Calculated properties

ZrSnSb [P4/nmm, tetragonal] was studied in r2SCAN meta-GGA, where its DOS at the Fermi level equals 0.37 per eV per atom. Within r2SCAN meta-GGA, Ti₆RuTe₂ [P6̄2m, hexagonal] is found to have a DOS at the Fermi level of 0.85 per eV per atom. Ti6Rh5Au [Immm] was studied in r2SCAN meta-GGA, where its DOS at the Fermi level equals 0.91 per eV per atom. Pd₁₂Cu₃Al [P4/mmm, tetragonal] was studied in r2SCAN meta-GGA, where its DOS at the Fermi level equals 1.05 per eV per atom. Within r2SCAN meta-GGA, Sc₅BeAl₄ [P4/mmm, tetragonal] is found to have a DOS at the Fermi level of 0.37 per eV per atom. ordered Hf₁.₅Ti₀.₅Rh [P4/mmm, tetragonal] was studied in r2SCAN meta-GGA, where its DOS at the Fermi level equals 0.59 per eV per atom. YRuSb₂ [P4/nmm, tetragonal] was studied in r2SCAN meta-GGA, where its DOS at the Fermi level equals 0.32 per eV per atom. BaRhIn₃Sn [Pmma, orthorhombic] was studied in r2SCAN meta-GGA, where its DOS at the Fermi level equals 0.31 per eV per atom. Ca₃CuZn₃ [C2/m, monoclinic] was studied in r2SCAN meta-GGA, where its DOS at the Fermi level equals 0.64 per eV per atom. Within r2SCAN meta-GGA, Hf₃Pt₁₂Cu [P4/mmm, tetragonal] is found to have a DOS at the Fermi level of 0.55 per eV per atom. Within r2SCAN meta-GGA, Ba₂GaGe [Amm2, orthorhombic] is found to have a DOS at the Fermi level of 0.40 per eV per atom. Mg2AgAu9 [P4/mmm] was studied in r2SCAN meta-GGA, where its DOS at the Fermi level equals 0.28 per eV per atom. AgAu₁₄Ge [Amm2, orthorhombic] was studied in r2SCAN meta-GGA, where its DOS at the Fermi level equals 0.36 per eV per atom. TaW₃ [Cm, monoclinic] was studied in r2SCAN meta-GGA, where its DOS at the Fermi level equals 0.33 per eV per atom. Within r2SCAN meta-GGA, TaPd6Cu [P4/mmm] is found to have a DOS at the Fermi level of 0.66 per eV per atom. MgRuB₂ [Pnma, orthorhombic] was studied in r2SCAN meta-GGA, where its DOS at the Fermi level equals 0.23 per eV per atom.